DFT results

## TaNiCu in #187
EAM (force field) results
remark: without LO-TO splitting
top zone-centre optical mode: 266 cm-1

## V2SSeTe2 in #156
hybrid DFT (HSE06) results
computed E_gap: 0.00 eV

## YSc3In4 in #139
SevenNet-l3i5 (machine-learned potential) results
bulk modulus K: 65 GPa

## Sn2Pb2SSe2Te in #25
hybrid DFT (HSE06) results
V/N: 29.8 Å³/atom

## LaAgCdAs2 in #156, on the lattice of LaAgCdP2
DFT (PBEsol) results
remark: doubtful
static k value: 25.5

## Li2SnGeS4 in #8
BEEF-vdW results
formation energy: -0.86 eV per atom

## rock-salt CaO in Fm-3m, +1.6% uniaxial strain along [110], other dimensions held
DFT (LDA) results
lowest optical phonon frequency at Γ (imaginary shown as negative): 270.3 cm-1
⟨ε∞⟩: 3.870
long-wavelength index of refraction (isotropic average): 1.967
measured: unstrained CaO (NaCl type, Fm-3m): refractive index = 1.84 (average over various wavelengths); unstrained CaO (rocksalt, Fm-3m): electronic permittivity = 3.33

## InAl4SbAs4 in #44, +0.5% biaxial strain in the (001) plane
r2SCAN+D3(BJ)-ATM results
computed minimum direct energy gap: 1.341 eV

## WIn2PO8 in #65
DFT (r2SCAN) results
formation energy: -1.89 eV per atom

## BeHg3TeS3 in #160, -1.6% uniaxial strain along [1-100]
MACE-MPA-0 (machine-learned potential) results
energy relative to the unstrained structure: 0.910 meV per atom
uniaxial stress σ (positive in tension): -0.696 GPa

## Nb2ZnGa5 in #65
DFT (r2SCAN) results
lowest optical phonon frequency at Γ (imaginary shown as negative): 73.11 cm-1

## SrTiSb in #139, +1% biaxial strain in the (110) plane, other dimensions held
MACE-MPA-0 (machine-learned potential) results
energy relative to the unstrained structure: 1.561 meV per atom
mean in-plane stress σ∥ (positive = tensile): 0.870 GPa